Crystal; Space group; Case; Functional; Remark; Result
Be2SnSiAs4; I-4, tetragonal; C dopant on an As site (CAs); DD-RSH-CAM; -; "(0/−) level relative to the valence band maximum 0.03 eV; (0/−) level's depth below the conduction band minimum 1.31 eV"
ZnGeAsP; Cc, monoclinic; Li dopant on a Zn site (LiZn); HSE06; -; "(0/−) level relative to the valence band maximum 0.03 eV; (0/−) level's depth below the conduction band minimum 1.58 eV"
Ruddlesden–Popper Nd2Ti2O5S2; -; H interstitial defect (H_i); HSE06; 4f levels left out; "(+/0) level relative to the valence band maximum 2.03 eV; (+/0) level's depth below the conduction band minimum 0.00 eV"
ordered Ga0.25Al0.75Sb; P-43m, cubic; Si dopant on a Ga site (SiGa); r²SCAN+rVV10 with HSE06 band edges; -; "(+/0) level relative to the valence band maximum 1.11 eV; (+/0) level's depth below the conduction band minimum 0.01 eV"
CdGaAsS; R3m, rhombohedral; S vacancy (VS); r²SCAN with HSE06 band edges; -; "(2+/0) level relative to the valence band maximum 0.31 eV; (2+/0) level's depth below the conduction band minimum 1.08 eV"
perovskite yttrium orthoscandate; -; Mg dopant on an Y site (MgY); HSE06; -; "(+/−) level relative to the valence band maximum 0.80 eV; (+/−) level's depth below the conduction band minimum 5.53 eV"
Mg2Si2AsP3; C2, monoclinic; As vacancy (VAs); r²SCAN with HSE06 band edges; -; "(3+/2+) level relative to the valence band maximum 0.28 eV; (3+/2+) level's depth below the conduction band minimum 1.65 eV; (2+/+) level relative to the valence band maximum 0.34 eV; (2+/+) level's depth below the conduction band minimum 1.59 eV; (+/0) level relative to the valence band maximum 0.91 eV; (+/0) level's depth below the conduction band minimum 1.03 eV"
ordered Sc0.5Al0.5N; Pmc2_1, orthorhombic; N vacancy (VN), Wyckoff position 2a (0, 0.18, 0.56); HSE06; -; "(0/−) level relative to the valence band maximum 3.18 eV; (0/−) level's depth below the conduction band minimum 1.04 eV"
Y(CN2)F; P2_1/m, monoclinic; O dopant on a N site (ON), 2e (0.56, 0.25, 0.78); HSE06; -; "(+/−) level relative to the valence band maximum 3.35 eV; (+/−) level's depth below the conduction band minimum 1.20 eV"
Ba3In2O6; I4/mmm, tetragonal; native Ba interstitial (Ba_i); r²SCAN with HSE06 band edges; further charges may be stable; "(2+/+) level relative to the valence band maximum 2.05 eV; (2+/+) level's depth below the conduction band minimum 0.04 eV; (+/0) level relative to the valence band maximum 2.09 eV; (+/0) level's depth below the conduction band minimum 0.01 eV"
Cu2Ga2Te3S; C2, monoclinic; H interstitial defect (H_i); HSE06; -; "(+/−) level relative to the valence band maximum 0.75 eV; (+/−) level's depth below the conduction band minimum 0.73 eV"
Cd2ZnSe3; Imm2; Al on Zn's site; HSE06; -; "(+/0) level relative to the valence band maximum 1.69 eV; (+/0) level's depth below the conduction band minimum 0.02 eV"
SrAl2O4 (strontium monoaluminate); P2_1, monoclinic; Ti dopant on an Al site (TiAl), Wyckoff position 2a (0.27, 0.65, 0.2); r²SCAN with HSE06 band edges; -; "(+/0) level relative to the valence band maximum 4.97 eV; (+/0) level's depth below the conduction band minimum 0.98 eV"
SrWO4; P4/nbm; F on O's site; r²SCAN with HSE06 band edges; further charges may be stable; "(+/0) level relative to the valence band maximum 4.17 eV; (+/0) level's depth below the conduction band minimum 1.17 eV"
PbTiO3 (lead(II) titanate); C2/c, monoclinic; Cl dopant on an O site (ClO), 8f site, fractional coordinates 0.14, 0.22, 0.85; r²SCAN with HSE06 band edges; -; "(+/0) level relative to the valence band maximum 3.10 eV; (+/0) level's depth below the conduction band minimum 0.75 eV"
K2LiAlP2; Ibam, orthorhombic; C dopant on a P site (CP); r²SCAN with HSE06 band edges; -; "(+/0) level relative to the valence band maximum 0.23 eV; (+/0) level's depth below the conduction band minimum 2.41 eV; (0/−) level relative to the valence band maximum 1.12 eV; (0/−) level's depth below the conduction band minimum 1.53 eV"